DFT results

crystal  symmetry  system  method  remark  result
Al (aluminum)  Fm-3m  cleavage along a (111) plane doped with Mg at Al sites, 3.63 Mg per nm² or 1 per 4 primitive cells of the plane, neutral cell, cut between atomic planes 2.30 Å apart  DFT (r2SCAN)  not checked against measurements  W_sep(with Mg) − W_sep(pure) per Mg atom for rigid cleavage -0.24 eV; maximum traction under rigid separation 12.4 GPa; relative shift of the maximum traction from the pure-crystal value -8.7 %
Ru (ruthenium)  P63/mmc  cleavage along a (0001) plane doped with Mg at Ru sites, 3.95 Mg per nm² or 1 per 4 primitive cells of the plane, neutral cell, cut between atomic planes 2.13 Å apart  RPBE on rescaled r²SCAN geometries  not checked against measurements  W_sep(with Mg) − W_sep(pure) per Mg atom for rigid cleavage -1.08 eV; ideal cleavage strength (rigid separation, estimated at the opening where the r2SCAN stress peaks) 30.0 GPa; relative change in maximum cleavage stress with respect to the pristine crystal, estimated at the separation where the r²SCAN traction peaks -14.0 %